First-principles data

Compound  Space group  Method  Result
orthorhombic ordered ScHf0.25Zr0.75  Pmn21  r2SCAN meta-GGA  stiffness coefficient c44 37.0 GPa; stiffness coefficient c55 35.4 GPa; stiffness coefficient c66 38.2 GPa
triclinic C7H6O4N3S2Cl  P1  r²SCAN+rVV10 shifted to the HSE06 gap  principal refractive index at 589 nm (41° from a) 1.59; n(589 nm) at 40° from the b axis 1.91; 589 nm refractive index for polarization 44° off the c-axis 2.06
Sr6Mg5In  Cmmm  r2SCAN meta-GGA  absorptive part of the interband relative permittivity at 3 eV 5.1; absorptive part of the interband relative permittivity at 5 eV 1.5
TiCo4Rh  F-43m  r2SCAN meta-GGA  minimum Co–Co interatomic distance 2.34 Å; nearest-neighbour bond length d(Co–Rh) 2.75 Å; nearest-neighbour bond length d(Ti–Co) 2.75 Å